clausthalite (PbSe), under uniaxial strain of +1.5% in the [001] direction by DFT (LDA) => E(ε) − E(0) 2.597 meV atom⁻¹, axial stress under uniaxial loading (tensile positive) 2.051 GPa